First-principles data

InAl2AsBi2 (P3m1); DFT-r2SCAN; formation energy from the elements: -0.10 eV/atom
Li2PdCu9 (P-3m1); DFT-PBEsol; formation energy from the elements: -0.04 eV/atom
Mg4Rh2SnGe (P-6m2); optB88-vdW (remark: doubtful: it includes the strain energy of another functional's geometry); formation energy from the elements: -0.43 eV/atom
TiNb2Sn (Ama2); DFT-PBEsol; formation energy from the elements: -0.26 eV/atom
TiCu5 (Cmmm); MACE-MPA-0 (machine-learned potential); formation energy from the elements: 0.00 eV/atom
Sr8IrRu3 (Pm-3m); DFT-PBEsol; formation energy from the elements: 0.43 eV/atom
Cd4SnSiO8 (I-4); DFT-r2SCAN; formation energy from the elements: -1.68 eV/atom
B2AsP (Cm); RPA@r2SCAN; formation energy from the elements: -0.31 eV/atom
AlNbO4 (F-43m); DFT-HSE06 (remark: doubtful: it includes the strain energy of another functional's geometry); formation energy from the elements: -2.97 eV/atom
Ga5AlN6 (C222); DFT (LDA) (remark: doubtful: it includes the strain energy of another functional's geometry); formation energy from the elements: -1.11 eV/atom
Ga3BP3As (Amm2); rev-vdW-DF2; formation energy from the elements: -0.24 eV/atom
Sn2PtSe6 (P-3m1); rev-vdW-DF2; formation energy from the elements: -0.32 eV/atom
ordered Ba0.25Ca0.75S (Cmmm); RPA@r2SCAN; formation energy from the elements: -2.46 eV/atom
TiSn2S3Se3 (P3m1); rSCAN (remark: doubtful: it includes the strain energy of another functional's geometry); formation energy from the elements: -0.74 eV/atom
BaRa2PbF8 (P4/mmm); SCAN (remark: doubtful: it includes the strain energy of another functional's geometry); formation energy from the elements: -3.73 eV/atom
ZnHgIn2F10 (P-1); r2SCAN+rVV10 (remark: doubtful: it includes the strain energy of another functional's geometry); formation energy from the elements: -2.45 eV/atom